Computed values

[HSE12s] RuPtNi2Si8 in P-1, neutral Ni vacancy, 36-atom cell: density of electronic states g(E) within roughly 0.4 eV on either side of the Fermi level = 0.214 states/eV per atom
[PBEsol] Al2Sc6CO in Fm-3m, Si_Al, 1 in 8: density of electronic states g(E) within roughly 0.4 eV on either side of the Fermi level = 0.474 states/eV per atom
[r2SCAN+SOC] Sn4Au3Ba2As in P-4m2, neutral Au_i, 30-atom cell: density of electronic states g(E) within roughly 0.4 eV on either side of the Fermi level = 0.339 states/eV per atom
[PBEsol] Pt4Hf3Si4 in C2/m, As_Si (next to 3 Hf and 6 Pt), 1 in 12: density of electronic states g(E) within roughly 0.4 eV on either side of the Fermi level = 0.335 states/eV per atom
[vdW-DF-cx] SnNiCuAg in Ama2, Au_Cu, 1 in 8: density of electronic states g(E) within roughly 0.4 eV on either side of the Fermi level = 0.450 states/eV per atom
[HSE06] AlV2Ti2N3 in P63/mmc, O_N (next to 6 Ti), 5.56% O: density of electronic states g(E) within roughly 0.4 eV on either side of the Fermi level = 0.379 states/eV per atom
[r2SCAN+SOC] TiAg2Cu3Al4 in Cm, Li substituting for Ag (13-fold site), 1 in 6: density of electronic states g(E) within roughly 0.4 eV on either side of the Fermi level = 0.466 states/eV per atom
[vdW-DF-C09] AgNiCo2 in I4/mmm, Pb_Ag, 1 in 9: density of electronic states g(E) within roughly 0.4 eV on either side of the Fermi level = 1.327 states/eV per atom, degree of spin polarisation around EF = -72.53 %, largest on-site spin moment = 1.702 Bohr magnetons